## KRhSSe (R3m, no. 160)
DSH results
calculated electronic band gap: 2.37 eV

## Ba4SeTe3 (Cmmm, no. 65), -0.8% (001) biaxial strain
N12 results
calculated electronic band gap: 1.64 eV

## CuInSb (P3m1, no. 156), cell parameters taken from AuInSb
DFT (r2SCAN) results
calculated electronic band gap: 0.00 eV

## Cu4Ni2Sn3Sb3 (R32, no. 155), +1% (11-20) biaxial strain
DFT (r2SCAN) results
calculated electronic band gap: 0.00 eV

## Zr2Ir3In2 (R-3m, no. 166)
hybrid DFT (HSE06) results
calculated electronic band gap: 0.00 eV

## boron phosphide (BP) (R-3m, no. 166)
B3PW91 results
calculated electronic band gap: 1.93 eV
expt.: BP (adamantine, F-43m): band gap 2.0 eV (300 K)

## BaPtH4 (Immm, no. 71)
DD-PBE0 results
calculated electronic band gap: 3.30 eV

## Ge2Sn4SiC (Amm2, no. 38), uniaxial strain ε = -0.8% along [100]
hybrid DFT (HSE06) results
calculated electronic band gap: 0.00 eV